Calculated properties

| Crystal | Symmetry | Case | Theory | Surface energy γ [J m⁻²] |
|---|---|---|---|---|
| orthorhombic CaZrO₃ | - | (100) face, 8.7 Å thick | SevenNet-0 (machine-learned potential) | 1.1 |
| Co2 Mo1 Si2 V1 | #31 | (100) face, 7.1 Å thick | MACE-MPA-0 (machine-learned potential) | 2.8 |